r2SCAN+rVV10 predicts that the band of the symmetric Si-C stretch of CH3 bonded to Si (mixed with the symmetric Si-O stretch of O bonded to two Si; one mode per cell) at the reacting site before the step O-SiMe3* + GaMe3 → O-GaMe2* + SiMe4 (earlier: SiMe3(NMe2) binds at O-H and loses NMe2 as HNMe2) on α-cristobalite SiO2(101) with 4.9 single silanols per nm² (1.6 nm² cell) (remark: less sure, as it couples to atoms that were held) has an assigned motion's contribution to the vibrational band of 72 %.